[MACE-MPA-0 (machine-learned potential)] cubic FeMn [Pm-3m], +3% uniaxial strain along [111]: energy relative to the unstrained structure = 8.861 meV per atom, uniaxial tensile stress (negative in compression) = 8.203 GPa
[PBE+U+D3(BJ)-ATM] rhombohedral ZnMgO2 [R-3m], -0.75% uniaxial strain along [0001]: energy relative to the unstrained structure = 0.495 meV per atom, uniaxial tensile stress (negative in compression) = -2.079 GPa
[GGA-PBE] zinc-blende GaSb [F-43m], +1.6% uniaxial strain along [001]: energy relative to the unstrained structure = 1.284 meV per atom, uniaxial tensile stress (negative in compression) = 0.880 GPa
[GGA-PBEsol] tetragonal ZrZnCu2S4 [I-42m], -2.25% uniaxial strain along [001], other dimensions held: energy relative to the unstrained structure = 3.251 meV per atom, uniaxial tensile stress (negative in compression) = -2.236 GPa
[GGA-PBEsol] Y2InGaO6 [P-6m2], +3% biaxial strain in the (0001) plane, other dimensions held (remark: doubtful): energy relative to the unstrained structure = 24.09 meV per atom
[SevenNet-0+D3(BJ) (machine-learned potential)] tetragonal ZrHfO4 [P-4m2], +2% biaxial strain in the (001) plane, other dimensions held: energy relative to the unstrained structure = 15.55 meV per atom, average in-plane stress (tensile positive) = 10.79 GPa
[PET-OMat-S (machine-learned potential)] monoclinic GaAlCs2S4 [C2], +2.4% biaxial strain in the (001) plane: energy relative to the unstrained structure = 2.400 meV per atom, average in-plane stress (tensile positive) = 0.460 GPa
[PET-OMAD-S (machine-learned potential)] wurtzite SiGe [P63mc], -1.2% uniaxial strain along [11-20]: energy relative to the unstrained structure = 1.266 meV per atom, uniaxial tensile stress (negative in compression) = -1.588 GPa
[LDA] tetragonal InScN2 [P4/mmm], +3.6% uniaxial strain along [110], other dimensions held: energy relative to the unstrained structure = 14.78 meV per atom, uniaxial tensile stress (negative in compression) = 10.35 GPa
[vdW-DF-cx] GeBi4Te7 [P-3m1], +3% biaxial strain in the (0001) plane: energy relative to the unstrained structure = 12.22 meV per atom, average in-plane stress (tensile positive) = 1.808 GPa
[PET-OMAD-S (machine-learned potential)] cubic TaNaO3 [Pm-3m], +1.5% shear strain between [110] and [001]: energy relative to the unstrained structure = 0.627 meV per atom, tangential stress = 1.102 GPa
[r²SCAN] cubic BiRbCs2F6 [Fm-3m], +1.6% biaxial strain in the (001) plane: energy relative to the unstrained structure = 2.023 meV per atom, average in-plane stress (tensile positive) = 1.125 GPa